Computed values

* cobalt silicide (CoSi) [P213], molybdenum at the cobalt position: RPBE (remark: not checked against measurements) ΔEf relative to the most stable Mo site (Co-rich limit set by E_f = 0 for a native defect) 1.44 eV, ΔEf relative to the most stable Mo site (Si-rich limit set by E_f = 0 for a native defect) 0.00 eV, formation energy relative to the most stable Mo site, at the midpoint of the chemical potential range 0.00 eV
* titanium silicide (TiSi2) [Fddd], molybdenum at the titanium position, lattice parameters ordered a < b < c: RPBE (remark: not checked against measurements) ΔEf relative to the most stable Mo site (Ti-rich limit set by E_f = 0 for a native defect) 0.00 eV, ΔEf relative to the most stable Mo site (Si-rich limit set by E_f = 0 for a native defect) 0.00 eV, formation energy relative to the most stable Mo site, at the midpoint of the chemical potential range 0.00 eV
* CoSi2 [Fm-3m], Mo on Si's site: RPBE (remark: not checked against measurements) ΔEf relative to the most stable Mo site (Co-rich limit set by E_f = 0 for a native defect) 0.12 eV, ΔEf relative to the most stable Mo site (Si-rich limit set by E_f = 0 for a native defect) 0.57 eV, formation energy relative to the most stable Mo site, at the midpoint of the chemical potential range 0.35 eV
* RuAl [Pm-3m], Mo on Ru's site: PBEsol (remark: not checked against measurements) ΔEf relative to the most stable Mo site (Ru-rich limit set by E_f = 0 for a native defect) 2.79 eV, ΔEf relative to the most stable Mo site (Al-rich limit set by E_f = 0 for a native defect) 0.52 eV, formation energy relative to the most stable Mo site, at the midpoint of the chemical potential range 1.66 eV